Computed values

compound	symmetry	theory	bulk modulus B [GPa]
TaNiCu	P-6m2	MACE-MPA-0 (machine-learned potential)	187
YZrCu₂Al₂	P6̄m2, hexagonal	PBEsol	98
YAlCO	R3̄m, rhombohedral	SevenNet-l3i5+D3(BJ) (machine-learned potential)	163
CuAg₃	P6̄m2, hexagonal	PET-OMat-S (machine-learned potential)	96
LiSrAs	P4/nmm, tetragonal	GAM	33
InGa₂AlSb₄	R3m, rhombohedral	LDA	53
BaAl₂S₄	I422, tetragonal	PBEsol	36
Pb₃C₂Ge	Imm2, orthorhombic	PBEsol	68
Na2InLaIBr5	P1	PET-MAD-S 1.6 (machine-learned potential)	15
Ti₅Ir	Cmmm, orthorhombic	PET-OMat-S (machine-learned potential)	131
Ba2CaB2Se4S2	P-1	SevenNet-l3i5+D3(BJ) (machine-learned potential)	35
HgAsAlSeTe₃	P1, triclinic	PET-OMAD-S (machine-learned potential)	23
MgHgSi₂Sb₄	I4̄, tetragonal	PET-MAD-S 1.6 (machine-learned potential)	47
MnGaSi	I4/mmm	HISS	165
BaRuCuGe2	I-4m2	PBEsol	66
ScSbSe	P4/nmm, tetragonal	SOGGA	64